{"formula": "ordered Si0.5Sn0.5", "sg": "P63/mmc, no. 194", "xc": "GGA-PBEsol", "D_calc [g/cm³]": 5.572, "mean nearest-neighbor separation [Å]": 2.807, "lattice constant a [Å]": 3.790, "c lattice constant [Å]": 7.034, "shortest interatomic distance involving Sn [Å]": 2.807}
{"formula": "ZrTa2C3", "sg": "P-3m1, no. 164", "xc": "GGA-PBE", "D_calc [g/cm³]": 11.53, "mean nearest-neighbor separation [Å]": 2.258, "lattice constant a [Å]": 3.213, "c lattice constant [Å]": 7.881, "⟨d⟩ from the Ta site to its 6 NNs [Å]": 2.248}